Simulation summary

Compound; System; Method; Remark; Result
isolated system of one neutral strontium atom and one neutral tantalum atom; lowest electronic state found, unrestricted calculation; scalar-relativistic Hartree-Fock; unlike r2SCAN's; "net number of unpaired electrons at 0.9 Å 1; net number of unpaired electrons at 1.4 Å 5; net number of unpaired electrons at 1.5 Å 5; net number of unpaired electrons at 1.6 Å 5"
isolated system of one neutral manganese atom and one neutral cobalt atom; lowest electronic state found, unrestricted calculation; scalar-relativistic ωB97M-V; unlike r2SCAN's; net number of unpaired electrons at 0.25 Å 2
isolated system of one neutral cobalt atom and one neutral hafnium atom; lowest electronic state found, unrestricted calculation; scalar-relativistic CCSD(T); unlike r2SCAN's; net number of unpaired electrons at 0.4 Å 3
an isolated pair of neutral Li and Be atoms; lowest electronic state found, spin-unrestricted; scalar-relativistic PBE0; unlike r2SCAN's; "net number of unpaired electrons at 0.1 Å 1; net number of unpaired electrons at 0.25 Å 1; net number of unpaired electrons at 1.2 Å 1"
isolated system of two neutral gold atoms; lowest electronic state found, unrestricted calculation; scalar-relativistic r2SCAN; spin-contaminated, so the true ground state's may differ; "net number of unpaired electrons at 0.45 Å 2; net number of unpaired electrons at 1.3 Å 0.00"
isolated system of one neutral calcium atom and one neutral germanium atom; lowest electronic state found, unrestricted calculation; scalar-relativistic r2SCAN; spin-contaminated, so the true ground state's may differ; "net number of unpaired electrons at 0.25 Å 2; net number of unpaired electrons at 2.2 Å 2; net number of unpaired electrons at 2.4 Å 2"
isolated system of one neutral niobium atom and one neutral mercury atom; lowest electronic state found, unrestricted calculation; scalar-relativistic r2SCAN; -; "net number of unpaired electrons at 0.9 Å 5; net number of unpaired electrons at 1 Å 5; net number of unpaired electrons at 1.1 Å 5; net number of unpaired electrons at 1.2 Å 5; net number of unpaired electrons at 1.3 Å 5; net number of unpaired electrons at 1.4 Å 5"
isolated system of one neutral selenium atom and one neutral gold atom; lowest electronic state found, unrestricted calculation; scalar-relativistic r2SCAN; -; "net number of unpaired electrons at 0.4 Å 1; net number of unpaired electrons at 0.45 Å 1; net number of unpaired electrons at 0.5 Å 1; net number of unpaired electrons at 0.6 Å 1; net number of unpaired electrons at 0.7 Å 1; net number of unpaired electrons at 0.8 Å 1"
isolated system of one neutral oxygen atom and one neutral strontium atom; lowest electronic state found, unrestricted calculation; scalar-relativistic LDA; unlike r2SCAN's; "net number of unpaired electrons at 0.35 Å 0.00; net number of unpaired electrons at 0.5 Å 0.00"
isolated system of one neutral fluorine atom and one neutral niobium atom; lowest electronic state found, unrestricted calculation; scalar-relativistic r2SCAN; -; "net number of unpaired electrons at 1.3 Å 2; net number of unpaired electrons at 1.4 Å 2; net number of unpaired electrons at 1.5 Å 4; net number of unpaired electrons at 1.6 Å 4"
isolated system of one neutral nickel atom and one neutral lanthanum atom; lowest electronic state found, unrestricted calculation; scalar-relativistic CCSD(T); unlike r2SCAN's; net number of unpaired electrons at 0.6 Å 1
isolated system of one neutral phosphorus atom and one neutral manganese atom; lowest electronic state found, unrestricted calculation; scalar-relativistic ωB97M-V; unlike r2SCAN's; "net number of unpaired electrons at 1.2 Å 4; net number of unpaired electrons at 1.3 Å 2; net number of unpaired electrons at 1.5 Å 2; net number of unpaired electrons at 1.6 Å 2; net number of unpaired electrons at 1.8 Å 2"
isolated system of one neutral argon atom and one neutral vanadium atom; lowest electronic state found, unrestricted calculation; scalar-relativistic r2SCAN; -; "net number of unpaired electrons at 0.5 Å 1; net number of unpaired electrons at 0.6 Å 1; net number of unpaired electrons at 0.7 Å 1; net number of unpaired electrons at 0.8 Å 3; net number of unpaired electrons at 0.9 Å 3; net number of unpaired electrons at 1 Å 5"
isolated system of one neutral chlorine atom and one neutral vanadium atom; lowest electronic state found, unrestricted calculation; scalar-relativistic CCSD(T); unlike r2SCAN's; "net number of unpaired electrons at 1.1 Å 4; net number of unpaired electrons at 1.2 Å 2; net number of unpaired electrons at 1.3 Å 2; net number of unpaired electrons at 1.4 Å 2"
isolated system of one neutral arsenic atom and one neutral cadmium atom; lowest electronic state found, unrestricted calculation; scalar-relativistic PBE0; unlike r2SCAN's; net number of unpaired electrons at 0.35 Å 3
isolated system of one neutral fluorine atom and one neutral antimony atom; lowest electronic state found, unrestricted calculation; scalar-relativistic r2SCAN; -; "net number of unpaired electrons at 0.2 Å 0.00; net number of unpaired electrons at 0.25 Å 0.00; net number of unpaired electrons at 0.3 Å 0.00; net number of unpaired electrons at 0.35 Å 0.00; net number of unpaired electrons at 0.4 Å 0.00; net number of unpaired electrons at 0.45 Å 0.00"